Calculated properties

When In3As2Sb (P-3m1) (-1.2% uniaxial deformation along [0001]) is calculated with HSE06 hybrid DFT, the D(E) averaged from about 0.2 eV below to about 0.2 eV above E_F is 0.356 states/eV per atom. When Ti2Ni3Si4 (P-3m1) is calculated with DFT-LDA, the D(E) averaged from about 0.2 eV below to about 0.2 eV above E_F is 0.437 states/eV per atom.